Simulation summary

Task: estimate the r²SCAN+rVV10 result for Rb2NaPaTe4 [P2/m].
Answer: CBM effective mass 8.90 m_0